Computed values

TiV3Mn4 [#47] | r2SCAN | magnetic moment at the Ti site -0.89 μ_B
Sc12Co6Si [#204] | r2SCAN | magnetic moment at the Sc site -0.13 μ_B | magnetic moment at the Co site 0.72 μ_B